Calculated properties

Ca5Si2N6 (C2/m) / r2SCAN / density: 2.91 g/cm³ / energy above competing phases: 347 meV/atom / cohesive energy: 4.73 eV/atom
Cr2Al2Bi2O9 (Pbam) / r2SCAN / density: 6.50 g/cm³ / energy above competing phases: 192 meV/atom / cohesive energy: 5.12 eV/atom
CuBaGe (P63/mmc) / r2SCAN / density: 5.83 g/cm³ / energy above competing phases: 70 meV/atom / cohesive energy: 3.68 eV/atom / states at Fermi level: 0.69 per eV per atom
Tm2Ba3O6 (R3) / r2SCAN / density: 6.55 g/cm³
MnK2Br6 (Fm-3m) / PBE / density: 3.54 g/cm³ / energy above competing phases: -47 meV/atom / cohesive energy: 2.69 eV/atom
Bi3TeSe2F3 (Cm) / r2SCAN+rVV10 / density: 7.25 g/cm³ / energy above competing phases: 102 meV/atom / cohesive energy: 3.32 eV/atom
CuSr2F6 (Cmce) / r2SCAN / density: 4.37 g/cm³ / energy above competing phases: 2 meV/atom / cohesive energy: 4.87 eV/atom [observed: CuSr2F6 (P-4b2): density 4.29 g/cm³ (powder, direct density measurement)]
Ni3Mn2Ge3 (P63/mcm) / r2SCAN / density: 7.50 g/cm³ / cohesive energy: 4.20 eV/atom / states at Fermi level: 0.35 per eV per atom
Sr2GeTcO6 (Fm-3m) / r2SCAN / density: 6.23 g/cm³ / energy above competing phases: 63 meV/atom / cohesive energy: 5.49 eV/atom
PdTlCsF6 (F-43m) / r2SCAN+rVV10 / density: 5.71 g/cm³ / energy above competing phases: 33 meV/atom / cohesive energy: 3.53 eV/atom
A15 SnZr3 / PBE / density: 7.27 g/cm³ / energy above competing phases: 15 meV/atom / cohesive energy: 5.80 eV/atom / states at Fermi level: 1.59 per eV per atom
NiYbH3 (Pm-3m) / r2SCAN / density: 9.20 g/cm³ / energy above competing phases: 13 meV/atom / cohesive energy: 3.28 eV/atom / states at Fermi level: 0.43 per eV per atom